C2Hf4N3Zr [I4mm] | PBEsol | bulk modulus B 265 GPa
Al3AsInP3 [P1], Ga-on-Al substitution (site 2 of 3), 1 in every 12 substituted | r2SCAN+D3(BJ)-ATM (remark: doubtful: it includes the strain energy of another functional's geometry) | substitution energy 0.41 eV
CaMgO6Ru2 [P312] | r2SCAN (remark: not the ground state; doubtful) | average volume per atom 12.1 A^3/atom
Al2Au3 [R-3m], (10-11)-oriented surface, 10.5 Å thick film | OFR2 | work function Φ 4.52 eV
ordered Sn0.5Ge6.5C [Cm], As-on-Ge substitution (site 1 of 13), 1 in every 39 substituted | mBEEF (remark: doubtful: it includes the strain energy of another functional's geometry) | substitution energy 0.68 eV
InBiSe2 [R3m], (11-20) surface, 6.3 Å film | PBEsol | surface energy 0.40 J/m²
HfPdSi [P-62m], (10-10) surface, 18.9 Å film | r2SCAN+rVV10+SOC | work function Φ 4.32 eV
GaRhSr2 [R3m] | PBEsol (remark: without LO-TO splitting) | top zone-centre optical mode 222 cm-1